DFT results

## Ni3C in R-3c
OFR2 results
density of states within about 0.2 eV of the Fermi level: 0.651 states/eV per atom

## Pd6Cu in R-3
PBEsol+SOC results
density of states within about 0.2 eV of the Fermi level: 1.804 states/eV per atom

## ZrPdSi in P-62m, No. 189
HISS+SOC results
density of states within about 0.2 eV of the Fermi level: 0.282 states/eV per atom

## Ti5WZn2 in I4/mmm
MS-B86bl results
density of states within about 0.2 eV of the Fermi level: 1.371 states/eV per atom

## CoPtAl6 in P-6m2, No. 187
r²SCAN results
density of states within about 0.2 eV of the Fermi level: 0.322 states/eV per atom

## Ru3GaC in Pm-3m, No. 221
AM05 results
density of states within about 0.2 eV of the Fermi level: 1.007 states/eV per atom

## Au7Ni2 in P-31m, No. 162, -1.5% uniaxial strain along [1-100], other dimensions held
HSEsol+SOC results
density of states within about 0.2 eV of the Fermi level: 0.383 states/eV per atom

## Mn2Ti2CSi2 in I4/mmm, No. 139
LDA results
density of states within about 0.2 eV of the Fermi level: 0.812 states/eV per atom
spin polarisation near the Fermi level: -10.46 %
largest spin moment on one atom: 0.757 μB

## MnCoNi6 in Pmm2, +1.5% uniaxial strain along [001]
PBEsol results
density of states within about 0.2 eV of the Fermi level: 1.188 states/eV per atom
spin polarisation near the Fermi level: -54.72 %
largest spin moment on one atom: 3.044 μB
energy relative to the unstrained cell: 1.762 meV/atom
uniaxial stress, positive in tension: 3.769 GPa

## WP4 in C2/c, No. 15
PBEsol results
density of states within about 0.2 eV of the Fermi level: 0.109 states/eV per atom
shear modulus (Hill average): 101.2 GPa
Young's modulus (Hill average): 249.1 GPa
Poisson's ratio (Hill average): 0.230
longitudinal speed of sound in a polycrystal: 6.722 km/s
transverse speed of sound in a polycrystal: 3.980 km/s

## ZrPt5Cu2 in I4/mmm
HSE06 results
density of states within about 0.2 eV of the Fermi level: 0.258 states/eV per atom
shear modulus (Hill average): 76.66 GPa
Young's modulus (Hill average): 205.4 GPa
elastic constant C11: 312.0 GPa
elastic constant C12: 136.7 GPa
elastic constant C13: 196.0 GPa

## CoCrCl6 in R-3, No. 148
LDA results
density of states within about 0.2 eV of the Fermi level: 0.814 states/eV per atom
spin polarisation near the Fermi level: -96.35 %
largest spin moment on one atom: 2.384 μB